{"formula": "ordered Li₀.₈Na₀.₂F", "sg": "I4/mmm", "case": "point defect Zn_{Li} (site 1 of 2), sublattice concentration 1/20", "xc": "DFT (r2SCAN)", "net spin moment of the cell [μB]": 1, "largest spin moment on one atom [μB]": 0.177}
{"formula": "ordered ZnSn₀.₅Ge₀.₅O₃", "sg": "R3", "case": "point defect N_{O} (4-fold site), sublattice concentration 1/24", "xc": "DFT (r2SCAN)", "net spin moment of the cell [μB]": 1, "largest spin moment on one atom [μB]": 0.620}
{"formula": "TiSiO₄", "sg": "C2", "case": "point defect P_{O} (site 4 of 5), sublattice concentration 1/24", "xc": "DFT-PBE", "net spin moment of the cell [μB]": 1.002, "largest spin moment on one atom [μB]": 0.373}
{"formula": "alpha-Si₃N₄", "sg": "P31c", "case": "point defect C_{N} (site 4 of 4), sublattice concentration 1/16", "xc": "DFT-PBE", "net spin moment of the cell [μB]": 1, "largest spin moment on one atom [μB]": 0.231}
{"formula": "CsBe2BO3F2", "sg": "R32", "case": "N substituting for O, 1 in 12", "xc": "DFT (r2SCAN)", "net spin moment of the cell [μB]": 1, "largest spin moment on one atom [μB]": 0.425}
{"formula": "2H-MoS2", "sg": "P63/mmc", "case": "neutral Mo vacancy, 24-atom cell", "xc": "DFT (LDA)", "remark": "doubtful: the moment doesn't fit the electron count, so bands are partly filled on this k-mesh", "net spin moment of the cell [μB]": 1.799, "largest spin moment on one atom [μB]": 0.254}
{"formula": "BiIr₂NbS₈", "case": "point defect V_{Ir}⁰ (site 2 of 2) in a sheet, calculated in a cell of 36 atoms", "xc": "DFT (LDA)", "remark": "doubtful: the moment doesn't fit the electron count, so bands are partly filled on this k-mesh", "net spin moment of the cell [μB]": 0.651, "largest spin moment on one atom [μB]": 0.151}
{"formula": "cubic SrTiO₃", "sg": "Pm3̄m", "case": "point defect V_{Sr}⁰, calculated in a cell of 35 atoms", "xc": "DFT-PBEsol", "net spin moment of the cell [μB]": 1.981, "largest spin moment on one atom [μB]": 0.109}
{"formula": "ordered Si₀.₅Ge₀.₅", "sg": "P3m1", "case": "point defect V_{Si}⁰, calculated in a cell of 36 atoms", "xc": "DFT-PBE", "remark": "doubtful", "net spin moment of the cell [μB]": 0.250, "largest spin moment on one atom [μB]": 0.028}
{"formula": "GaAlN2", "sg": "P3m1", "case": "Mn substituting for Al (site 2 of 2), under +2% of biaxial strain in the (0001) plane, 12.5% Mn", "xc": "DFT (r2SCAN)", "net spin moment of the cell [μB]": 4, "largest spin moment on one atom [μB]": 3.192}
{"formula": "ordered Hg₀.₂Mg₀.₈S", "sg": "Cm", "case": "point defect Br_{S} (site 2 of 5), sublattice concentration 1/15", "xc": "LAK", "remark": "doubtful: the moment doesn't fit the electron count, so bands are partly filled on this k-mesh", "net spin moment of the cell [μB]": 0.556, "largest spin moment on one atom [μB]": 0.059}
{"formula": "Ge₂SiN₄", "sg": "I4̄2d", "case": "point defect In_{Ge}, 12.5% In doping", "xc": "DFT-PBEsol", "net spin moment of the cell [μB]": 1, "largest spin moment on one atom [μB]": 0.101}
{"formula": "ordered Si₂Sn₀.₅Ge₀.₅C", "sg": "Pm", "case": "point defect Bi_{Ge}, sublattice concentration 1/4", "xc": "DFT-PBE", "remark": "doubtful: the moment doesn't fit the electron count, so bands are partly filled on this k-mesh", "net spin moment of the cell [μB]": 0.842, "largest spin moment on one atom [μB]": 0.125}
{"formula": "Cd₂ZnS₂Se", "sg": "P3m1", "case": "point defect As_{S} (next to 3 Cd and 1 Zn), 25% As doping", "xc": "PBE0", "remark": "doubtful", "net spin moment of the cell [μB]": 0.000, "largest spin moment on one atom [μB]": 0.000}
{"formula": "LaYNb2O8", "sg": "C2", "case": "neutral Y-on-Nb antisite (site 1 of 2), 24-atom cell", "xc": "DFT-PBE", "net spin moment of the cell [μB]": 2, "largest spin moment on one atom [μB]": 0.401}
{"formula": "WMoS2Te2", "sg": "P-6m2", "case": "neutral W vacancy, 24-atom cell", "xc": "rev-vdW-DF2", "remark": "doubtful: the moment doesn't fit the electron count, so bands are partly filled on this k-mesh", "net spin moment of the cell [μB]": 1.043, "largest spin moment on one atom [μB]": 0.125}